crystal, symmetry, system, theory, lowest static frequency in the superlattice at 300 K by SCPH in a learned potential [cm⁻¹], static frequency of the softest mode that doubles the cell at 300 K by SCPH in a learned potential [cm⁻¹], anharmonicity σ at 300 K by SCPH in a learned potential, vibrational free energy at 300 K by SCPH in a learned potential [meV per atom], temperature from which it is stable by SCPH in a learned potential [K]
Ta₃N₄, Pm-3m, temperature: 300, "PET-OMAD, anharmonic (SCPH) (on a structure that the potential relaxed and DFT didn't)", 69, 69, 0.20, 38.8, 0.0